Compound	Symmetry	Case	Functional	Remark	Result	measured
tetragonal ScAgCr2O8	No. 119	-	HSE06	-	calculated band-gap energy 2.11 eV	-
tetragonal K2CdSiTe4	No. 121	-	BEEF-vdW	-	lowest Γ-point phonon frequency excluding acoustic modes (imaginary reported as negative) 40.88 cm-1	-
orthorhombic V3In	No. 65	-	MS-B86bl	-	calculated band-gap energy 0.00 eV	V3In (phase not stated): band gap = 0 eV (a metal, no gap)
monoclinic ordered InTa0.5Nb0.5O4	No. 3	-1.5% biaxial strain in the (010) plane	PBEsol	without LO-TO splitting	highest Γ-point phonon frequency 809 cm-1	-
tetragonal PbTiO3	No. 99	-	r2SCAN	doubtful: two programs disagree under PBEsol	polycrystalline Poisson's ratio ν (Hill average) 0.254; polycrystalline longitudinal sound velocity 4.030 km/s	Poisson's ratio = 0.2 (tetragonal perovskite)
monoclinic PbSi4O9	No. 5	-	GW (G₀W₀@PBEsol)	-	calculated lowest direct band-gap energy E_dir 5.160 eV	-
cubic W7Ir	No. 200	-	PBEsol	-	lowest Γ-point phonon frequency excluding acoustic modes (imaginary reported as negative) 99.72 cm-1; λep 0.705; mean free path of electrons at room temperature 3.728 nm	-
monoclinic NiAs2	No. 15	-	M06	-	calculated band-gap energy 1.76 eV	NiAs2 (β, rammelsbergite, marcasite type, Pnnm): band gap = 0.05 eV (ceramic, thermal gap, approximate, from data at 400-500 K, resistivity vs temperature)